DFT results

alpha-ditantalum carbide by r2SCAN → elastic Debye temperature 437.4 K
O$_9$Si$_4$Sn (space group C2, no. 5) by HSE06 → elastic Debye temperature 630.7 K
Ba2BiI (space group P4/mmm) by PBEsol → elastic Debye temperature 142.7 K
AlInPSb (space group P-4m2, no. 115) by PBEsol → elastic Debye temperature 281.9 K, hole mass (harmonic mean over directions) 0.135 m_e
AgCHfNb (space group P2/m, no. 10) by PBEsol → elastic Debye temperature 386.3 K
Ga$_2$MgS$_2$Se$_2$ (space group P1, no. 1) by HSE06 → elastic Debye temperature 275.4 K
LuVPO (space group Pmma) by SevenNet-l3i5 (machine-learned potential) → elastic Debye temperature 298.5 K
Pd$_3$Pt$_2$RuSi$_3$ (space group Amm2, no. 38) by PBEsol → elastic Debye temperature 308.9 K
Fe$_3$Sn (space group Pm-3m, no. 221) by PBEsol → elastic Debye temperature 391.6 K
Cs2KRbTe6 (space group Cm) by r2SCAN → elastic Debye temperature 120.8 K
Al2Se3 (space group I41md) by r2SCAN → elastic Debye temperature 248.5 K
HfV4Mo (space group Cmmm), on the lattice of TiV4Mo by r2SCAN → elastic Debye temperature 380.9 K
Co$_3$Ni$_2$PtW$_2$ (space group Pmm2, no. 25) by PBEsol → elastic Debye temperature 412.4 K
MgPb$_2$S$_4$Sn (space group C2/m, no. 12) by PBEsol → elastic Debye temperature 263.0 K
tetragonal molybdenum digermanide by LDA → elastic Debye temperature 537.2 K
Cs$_2$F$_4$Ni (space group I4/mmm, no. 139) by MACE-MPA-0 (machine-learned potential) → elastic Debye temperature 234.0 K
Cl$_6$NaSbSr (space group P312, no. 149), in the unit cell of NaCaSbCl$_6$ by PBEsol → elastic Debye temperature 173.6 K
AuIrMo (space group P2$_1$/m, no. 11) by PBEsol → elastic Debye temperature 322.7 K
ordered Cd$_{0.5}$Zn$_{0.5}$S (space group P4/mmm, no. 123) by N12 → elastic Debye temperature 333.1 K
Cs2PdO2 (space group Immm) by r2SCAN → elastic Debye temperature 234.3 K
Ag$_6$AlMg$_5$ (space group Immm, no. 71), in the unit cell of Mg$_5$Ag$_6$In by PBEsol → elastic Debye temperature 271.0 K
WC-type molybdenum mononitride (space group P-6m2, no. 187) by LDA → elastic Debye temperature 709.8 K
Al$_4$As$_3$InN$_2$ (space group I-4m2, no. 119) by PBEsol → elastic Debye temperature 353.5 K
Ge$_4$NiOsY$_2$ (space group Amm2, no. 38) by PBEsol → elastic Debye temperature 244.3 K